{"compound": "Ge2HfN8Si3", "space_group": "Cm", "system": "uniaxial [001] strain of +2.4%", "method": "GGA-PBEsol", "cell volume per atom [Å³/atom]": 9.9}
{"compound": "K3RbSeTe4", "space_group": "Imm2", "system": "(001) plane strained biaxially by -1.5%", "method": "PET-OMat-S (machine-learned potential)", "cell volume per atom [Å³/atom]": 43.1}
{"compound": "GaMg2P4V", "space_group": "I-4", "method": "GGA-PBEsol", "cell volume per atom [Å³/atom]": 21.8}
{"compound": "CoFe4Li3O8", "space_group": "P-1", "method": "PBE+U", "cell volume per atom [Å³/atom]": 9.5}